Computed values

Sb3ScSe6 in P1, triclinic, neutral Sc_Sb (site 3 of 3), vs. pure elements, 30 atoms/cell; optB86b-vdW (remark: doubtful: it includes the strain energy of another functional's geometry); formation enthalpy: -3.5 eV
C6NbTa4Ti in P3m1, trigonal, neutral Ta_Nb, 48-site supercell; r²SCAN; average outward displacement of the defect's nearest neighbors: -0.013 Å; max. displacement of host atoms: 0.013 Å
AlMn in Pm-3m, cubic, Cr_Al, sublattice concentration 1/16; r²SCAN (remark: doubtful); cell length a: 3.032 Å; average distance from the impurity site to the 8 nearest atoms: 2.648 Å; change in cell volume per atom: 0.036 %
CrNbS5 in P21/m, monoclinic, 2D sheet, 2 monolayers; HISS; density of states N(E) averaged over approximately E_F ± 0.2 eV: 0.109 states/eV per atom; DOS spin polarization near E_F: 88.76 %; maximum spin magnetic moment on a single atom: 2.919 μ_B
(110)-oriented In2MgSc3 surface in P4/mmm, tetragonal, 7.5-Å-thick slab; LDA; work function Φ: 4.1 eV
Y2Ir4RhB4 in Fmmm; MS-B86bl; density of states N(E) averaged over approximately E_F ± 0.4 eV: 0.260 states/eV per atom
(110)-oriented Co2GaGe surface in Fm-3m, cubic, 6.1-Å-thick slab; GGA-PBEsol; density of states N(E) averaged over approximately E_F ± 0.2 eV: 0.701 states/eV per atom; DOS spin polarization near E_F: -1.95 %; maximum spin magnetic moment on a single atom: 0.085 μ_B
Co3Fe2Ni2 in R3m, rhombohedral, Rh_Co (next to 9 Co and 3 Fe), Rh doping level: 16.7%; r2SCAN+rVV10; density of states N(E) averaged over approximately E_F ± 0.4 eV: 0.923 states/eV per atom; DOS spin polarization near E_F: -67.92 %; total spin moment m_s of the cell: 24.28 μ_B; maximum spin magnetic moment on a single atom: 2.962 μ_B
AlAs2GaIn2P2 in P2, monoclinic; r²SCAN; atomic volume: 24 Å³/atom
Cd2Hg2S5TeZn2 in P1, triclinic; LDA; average electron effective mass: 0.08 m0
(110)-oriented AlCoPdSc surface in F-43m, cubic, 4.3-Å-thick slab; GGA-PBEsol; average nearest-neighbor distance ⟨d_NN⟩: 2.459 Å; z_max − z_min of the slab's atomic positions: 2.531 Å; minimum interatomic distance: 2.395 Å
Zr5Ge2Sb in Fmmm, neutral Zr interstitial, 32-atom cell, from the pure elements; r2SCAN+SOC (remark: doubtful: it includes the strain energy of another functional's geometry); formation enthalpy: 4.3 eV
Cl6KRb2Rh in P-3m1, trigonal, Te_Cl, sublattice concentration 1/18; MACE-MPA-0 (machine-learned potential); ΔE_sub: 2.3 eV
CuF2O3W in P21/m, monoclinic, Ag_Cu, sublattice concentration 1/4; GGA-PBEsol; total spin moment m_s of the cell: 4 μ_B; maximum spin magnetic moment on a single atom: 0.697 μ_B
HgGaTeI in P3m1; r2SCAN+rVV10 (remark: doubtful); average electron effective mass: 0.27 m0
(110)-oriented AgAuMn surface in I4mm, tetragonal, 11.8-Å-thick slab; r²SCAN; average nearest-neighbor distance ⟨d_NN⟩: 2.761 Å; z_max − z_min of the slab's atomic positions: 9.562 Å; minimum interatomic distance: 2.740 Å
S4Se3Zn7 in Cm, monoclinic, Cd_Zn (site 4 of 7), sublattice concentration 1/14; rev-vdW-DF2 (remark: doubtful: it includes the strain energy of another functional's geometry); ΔE_sub: 0.5 eV
La2SbSe in P4/mmm, tetragonal, neutral V_La (next to 4 Sb and 2 Se), vs. pure elements, 32 atoms/cell; SevenNet-0 (machine-learned potential); formation enthalpy: 2.7 eV
MoNiRu in P21/m, monoclinic; r2SCAN+rVV10 (remark: doubtful: it includes the strain energy of another functional's geometry); E_form: 0.0 eV per atom
Au2Cu2Sn in P4/mbm, tetragonal, Pb_Sn, sublattice concentration 1/6; SOGGA; density of states N(E) averaged over approximately E_F ± 0.4 eV: 0.273 states/eV per atom
(010)-oriented Ba2Br2CN2 surface in C2/m, monoclinic, 11.5-Å-thick slab; LDA; theoretical bandgap: 2.9 eV
(010)-oriented Ba2Li2S5Th surface in C2/m, monoclinic, 8.4-Å-thick slab; HSEsol; theoretical lowest direct bandgap: 3.098 eV
HfRu4Zr5 in P4/mmm, tetragonal; GGA-PBEsol; E_form: -0.5 eV per atom
Mg3La4Co2 in P2/m; HSE06; theoretical bandgap: 0.0 eV
AlN7Sc5Y in Cm, monoclinic, neutral Y_Sc (site 4 of 5), 28-site supercell; r²SCAN; average outward displacement of the defect's nearest neighbors: 0.069 Å; max. displacement of host atoms: 0.085 Å
LiTl2FeF6 in Fm-3m; PBEsol+U; maximum spin magnetic moment on a single atom: 4.240 μ_B
La2PtNi4Sb3 in C222, As substituting for Sb (5-fold site), 1 in 9; HSE06; ΔE_sub: -0.5 eV
(010)-oriented CoNi3Pt2 surface in Cm, monoclinic, 3.9-Å-thick slab; GGA-PBEsol; specific surface energy: 2.5 J/m2
YAuAgAl in F-43m, neutral Ag-on-Al antisite, 32-atom cell, from the pure elements; TPSS (remark: doubtful: it includes the strain energy of another functional's geometry); formation enthalpy: 0.5 eV
(001)-oriented Sb4Sc5Se surface in Immm, orthorhombic, 10.1-Å-thick slab; LDA; density of states N(E) averaged over approximately E_F ± 0.2 eV: 0.423 states/eV per atom
BaMoSbO6 in P312, neutral O interstitial, 27-atom cell, from the pure elements; SCAN (remark: doubtful: it includes the strain energy of another functional's geometry); formation enthalpy: -0.8 eV
Zr10Ga3Bi3 in P-62m, neutral Ga-on-Zr antisite (next to 3 Bi, 2 Ga and 10 Zr), 32-atom cell; HSE06; density of states N(E) averaged over approximately E_F ± 0.4 eV: 0.491 states/eV per atom